Task: estimate the r2SCAN meta-GGA result for tetragonal Zr₂Au₂In (space group P4/mbm, No. 127).
Answer: mean Bader basin volume (Zr) 14.8 Å³, mean Bader basin volume (Au) 25.2 Å³ and mean Bader basin volume (In) 23.1 Å³

Q: What does r2SCAN+U give for orthorhombic Ca₂CuF₆ (space group Cmce, No. 64)?
A: The nearest neighbours (Cu–F) is 1.90 Å and the nearest neighbours (Ca–F) is 2.31 Å.